According to PET-OMAD-S (machine-learned potential), the (110) Hf$_2$ReZn surface (Fm$\bar{3}$m, cubic) (4.6-Å-thick slab) has a surface energy per unit area of 1.88 J/m^2.

According to PET-MAD-S 1.6 (machine-learned potential), the (110) Y$_2$Sc$_2$InN$_5$ surface (I4/mmm, tetragonal) (4.7-Å-thick slab) has a surface energy per unit area of 1.08 J/m^2.

According to PET-OMat-S (machine-learned potential), the (110) Mn$_2$CdSi surface (P4/mmm, tetragonal) (5.8-Å-thick slab) has a surface energy per unit area of 1.12 J/m^2.

According to DFT (PBE), the (010) face of HfZrO$_4$ (HZO) (P2$_1$/m, monoclinic) (3.6-Å-thick slab) has a surface energy per unit area of 0.81 J/m^2.

According to r2SCAN meta-GGA, the (001) face of IrTe$_2$ (iridium ditelluride) (C2/m, monoclinic) (8.8-Å-thick slab) (remark: doubtful: it includes the strain energy of another functional's geometry) has a surface energy per unit area of 0.81 J/m^2.

According to DFT (PBEsol), the (010) Ni$_2$GaAs surface (Pmc2$_1$, orthorhombic) (17.0-Å-thick slab) has a surface energy per unit area of 1.57 J/m^2.

At the r2SCAN meta-GGA level, the (110) Ru$_2$CoPtAl$_4$ surface (P4/mmm, tetragonal) (8.4-Å-thick slab) (remark: doubtful: it includes the strain energy of another functional's geometry) shows a surface energy per unit area of 2.12 J/m^2.

At the PET-OMat-S (machine-learned potential) level, the (110) VNiSi surface (F$\bar{4}$3m, cubic) (3.9-Å-thick slab) shows a surface energy per unit area of 2.05 J/m^2.

According to DFT (PBEsol), the (010) PtNiCu$_2$ surface (Cm, monoclinic) (4.0-Å-thick slab) has a surface energy per unit area of 2.20 J/m^2.

At the DFT (PBEsol) level, the (11$\bar{2}$0) CdZn$_4$S$_5$ surface (R3m, rhombohedral) (3.8-Å-thick slab) shows a surface energy per unit area of 0.37 J/m^2.

According to DFT (PBEsol), the (100) W$_2$CoPtP$_2$ surface (Pmn2$_1$, orthorhombic) (4.0-Å-thick slab) (remark: doubtful: it includes the strain energy of another functional's geometry) has a surface energy per unit area of 2.19 J/m^2.

According to PBE+D4, the (11$\bar{2}$0) wurtzite boron phosphide surface (P6$_3$mc, hexagonal) (8.0-Å-thick slab) has a surface energy per unit area of 2.13 J/m^2.